Simulation summary

rev-vdW-DF2 predicts that InAlB6N6P2 (C2) (remark: doubtful: the cell and its end members may not have kept one structure) has a ΔE_mix vs. Imm2 AlB3N3P and Imm2 InB3N3P of -35.67 meV/atom.